Computed values

formula	system	functional	shortest Cu–Cu bond length [Å]	longest Cu–Cu bond [Å]	Cu–O(ads) bond length [Å]
Cu(111) (clean surface)	surface Cu atom (bonded to 9 Cu, and to O of the adsorbate; 0.1 Å above the adsorbate-free surface's top heavy atom) beside intact adsorbed BuPO3H2, surface concentration Γ = 0.67 nm⁻²	r2SCAN+rVV10	2.54	2.57	2.02